Task: estimate the HISS result for a regular Si-O bond near the interface of SiO2 on Si0.75Ge0.25(001) strained to Si (0.8 Å into the amorphous SiO2 from interface 1, total charge 0, reaction: Si-O + NH3 → Si-NH2 + H-O) (remark: one path at one site in one model; the bonds that change differ from those named; may include a change elsewhere in the stack; not checked against measurements).
Answer: forward activation energy 2.60 eV, reverse activation energy 0.45 eV and ΔE = E_final − E_initial 2.14 eV